Simulation summary

| Crystal | Symmetry | System | Method | Remark | Result |
|---|---|---|---|---|---|
| cubic Y2O3 | Ia-3 | Ru on Y's site, on the 8a site with 6 O neighbours at a mean 2.28 Å | DD-RSH-CAM | less sure for a partly filled d or f shell; a charge may not be stable; an unsure finite-size correction; the carriers may be the host's own; the host's gap may be too wide | (4-/5-) CTL above the VBM 7.04 eV; (4-/5-) CTL below the CBM 0.04 eV |
| dissociative electron attachment to gas-phase CFClI2 yielding CClI2⁻ + F | - | - | ωB97M-V//ωB97X-D3(BJ) | not checked against measurements | 0 K thermochemical limit for the reaction 2.10 eV |
| the reaction Mo(Cp)* + O* → Mo* + cyclo[CH(O)CHCHCHCH]* on Mo(111) | - | - | harmonic transition-state theory on rev-vdW-DF2 | this method missed its lab check on barriers; a lower path, on which other bonds change too, may exist; only an estimate, as no saddle converged | base-10 logarithm of the per-site forward rate constant in s⁻¹ at 200 °C and unit coverages -22.6; base-10 logarithm of the per-site forward rate constant in s⁻¹ at 300 °C and unit coverages -16.4; base-10 logarithm of the per-site forward rate constant in s⁻¹ at 400 °C and unit coverages -12.1; log10 of the reverse reaction rate per site in s⁻¹ at unit coverages and 300 °C 1.2 |
| gallium arsenide (GaAs) | F-43m | under a constant hydrostatic tension of 2 GPa, in shear on (111) along [11-2], other stresses relaxed, stress and strain counted from the hydrostatic state | DFT-r2SCAN | - | shear-induced dilatation at 21% shear strain -0.7 %; shear-induced dilatation at 24.5% shear strain -1.0 %; shear-induced dilatation at 28% shear strain -1.3 %; shear-induced dilatation at 31.5% shear strain -1.9 %; shear-induced dilatation at 35% shear strain -2.6 %; shear-induced dilatation at 38.5% shear strain -3.3 % |
| dihafnium silicide (Hf2Si) | I4/mcm | - | PBEsol + defect scattering theory | not checked against measurements; this defect holds the excess only below a site fraction of about 1e-06 at 400 °C | ρ0 per at.% excess Hf (dilute limit, Si vacancies) 28.7 micro-ohm cm |
| amorphous InGaZnO4 cooled from the melt at 3 K/ps | - | Zn atom (bonded to 4 O; 3.52 Å from the defect) at interstitial H (charge -1; as H on metal; nearest metals Zn at 1.6 Å, Zn at 1.8 Å, Ga at 3.0 Å, Zn at 3.4 Å and Zn at 3.4 Å) | HSE06 on r2SCAN geometries | such values missed their lab check; a learned potential made the glass; usually not the lowest form at this charge; includes a lasting rearrangement of the glass | ⁶⁷Zn quadrupole coupling constant (C_Q) -24.3 MHz |
| reaction 3 Ir(s) + SiH4(g) → Ir3Si(s) + 2 H2(g) | - | - | optB88-vdW//rev-vdW-DF2 | not checked against measurements | electronic reaction energy ΔEr -1.45 eV; ΔrG at 200 °C, pi = 1 bar for every gas -1.97 eV; ΔrG at 300 °C, pi = 1 bar for every gas -2.06 eV; ΔrG at 400 °C, pi = 1 bar for every gas -2.16 eV |
| amorphous Al2O3 with 7.2 OH per nm² | - | reaction O-H* + Mo(PhEt)2 → O-Mo(PhEt)(PhEt·H)* (Mo(PhEt)2 = bis(ethylbenzene)molybdenum), 2.22 nm² cell, gas at 10 Pa | transition-state theory on HSE06-D3(BJ)//r2SCAN+rVV10 | r2SCAN+rVV10 missed its lab check on sticking probabilities; a lower path may exist; one patch of a glass that a learned potential made; other bonds change too; the slab has a lower form | Arrhenius parameter Ea for the rate constant from the adsorbed state at 250 °C 1.52 eV; log10 of the first-order rate constant for reaction of the adsorbed species, in s⁻¹, at 250 °C -2.7; log10(k_rev/s⁻¹) at 250 °C 2.3; log10 of the one-way (forward) rate per site in s⁻¹ at 250 °C, with no reverse reaction -5.6 |